Calculated properties

DFT-r2SCAN gives Hf2NbVN2 [Pm] a DOS near EF (about ±0.2 eV) of 0.353 states/eV per atom, an unscreened plasma energy averaged over polarisation directions of 2.539 eV and a directionally averaged resistivity–mean free path product of 28.42 10⁻¹⁶ Ω m².